{"formula": "RuTa2", "sg": "C2/m, monoclinic", "case": "uniaxially strained by +2.4% along [100]", "xc": "DFT-HSE06", "DOS within ~0.2 eV of E_F [states/eV per atom]": 0.468, "E_strain [meV per atom]": 6.631, "σ (uniaxial, tension positive) [GPa]": 5.089}